We ran HSE06 hybrid DFT on SrAg2GeP (I4mm) and found that its average DOS within approximately ±0.2 eV of the Fermi level is 0.175 states/eV per atom.